Computed values

With r2SCAN+rVV10, we obtain for one HF molecule on free-standing graphene with a divacancy whose 4 rim atoms are replaced by O (physisorbed) a maximum displacement magnitude u_max among sheet atoms of 0.03 angstrom and a total m_spin of 0.00 μ_B.

With r2SCAN+rVV10, we obtain for one Ne atom on free-standing monolayer h-BN with a divacancy (in its well within the opening) a maximum displacement magnitude u_max among sheet atoms of 0.01 angstrom and a total m_spin of 0.00 μ_B.

With r2SCAN+rVV10, we obtain for one N2 molecule on free-standing monolayer 1H-MoS2 with one Mo vacancy (physisorbed) a maximum displacement magnitude u_max among sheet atoms of 0.01 angstrom and a total m_spin of 0.00 μ_B.